First-principles data

According to transition-state theory on rev-vdW-DF2//r2SCAN+rVV10, the reaction O-H* + Mo(NtBu)2(NMe2)2 → O-Mo(NtBu)2(NMe2)* + HNMe2 (Mo(NtBu)2(NMe2)2 = bis(tert-butylimido)bis(dimethylamido)molybdenum) on a-TiO2 (4.1 OH/nm²) (cell footprint 1.46 nm², gas pressure set to 10 Pa) (remark: not checked against measurements; one patch of a glass that a learned potential made; with estimated vibrations) has an Arrhenius activation energy for desorption of the gaseous product at 250 °C of 1.38 eV and a log10 of the first-order rate constant for desorption of the gaseous product in s⁻¹ at 250 °C of 3.8.
At the r2SCAN-D4//ωB97X-D3(BJ) level, the gas-phase dipolar dissociation e⁻ + Pt(CO)2(PH3) → Pt(CO)(PH3)⁻ + CO⁺ + e⁻ (remark: not checked against measurements) shows a thermodynamic threshold energy at 0 K of 14.76 eV.
At the DD-PBE0 on HSE06 geometries level, P(Al) in corundum (alumina) (charge -1, spin 1/2, about C3 symmetry, nucleus: Al with 6 O at 1.79 to 2.06 Å, 2.96 Å from the atom with the most spin, mean of 3 alike) shows a ²⁷Al quadrupolar coupling constant of -3.71 MHz and an atomic spin population (Voronoi partitioning) of 0.001 electrons.
According to r2SCAN+rVV10, the etch step (*GeH)(*Si)2SiH + HCl(g) → (*GeH)(*Si)SiHCl + *SiH (HCl breaking the Si-Si back bond) on Si0.5Ge0.5(100)-(2×1), with one H on each dimer atom (at the Si that starts bonded to H at 1.49, Si at 2.35, Si at 2.36 and Ge at 2.46 Å, whose 2.36 Å bond breaks, 1.22 nm² cell) (remark: one random arrangement of the alloy) has a length of the newly formed Si–Cl bond in the product of 2.08 Å and a length of the newly formed Si–H bond in the product of 1.49 Å.